Calculated properties

At the rev-vdW-DF2 level, the band of the antisymmetric C-H stretch of CH3 bonded to Ga (2 modes per cell) at the reacting site after the step O-GaMe2* + H2O → O-GaMe(OH)* + CH4 (earlier: GaMe3 binds at O-H and loses Me as CH4) on a-InGaZnO₄ with 6.9 surface OH sites per nm² (1.2 nm² cell) (remark: not checked against measurements; one small patch, and a learned potential made the glass; the product may have lower forms) shows a surface-normal component of the infrared intensity per cell of 0.2 km/mol.

According to HSE06 ΔSCF on r2SCAN+rVV10 geometries, a Si atom (in H5N2Si; bonded to 2 H and N, and to N of the surface) of the adsorbed product of the step N-SiH2Cl* + N2H4 → N-SiH2(NHNH2)* + HCl (earlier: SiH2Cl2 binds at N-H and loses Cl as HCl) on β-Si₃N₄ (0001) with surface densities of 6.0 nm⁻² for NH₂ and 6.0 nm⁻² for NH (coverage 0.67 per nm²) (remark: not checked against measurements; the product may have lower forms) has a Si 2p3/2 core-level shift relative to Si bonded to 2 H and 2 Cl in gas-phase SiH₂Cl₂ of -3.63 eV.